DFT results

* protonolysis reaction Ta(CH3)3Cl2(g) + CH3CH2OH(g) → Ta(CH3CH2O)(CH3)2Cl2(g) + CH4(g): ωB97X-D3(BJ) length of the reacting Ta–C bond in the first reactant 2.14 Å, MBO of the reacting Ta–C bond in reactant 1 1.10, Ta Hirshfeld charge (first reactant) 0.68 e, bond distance d(H–O) (reactant 2, reacting bond) 0.96 Å, MBO(H–O) for the reacting bond in the second reactant 0.98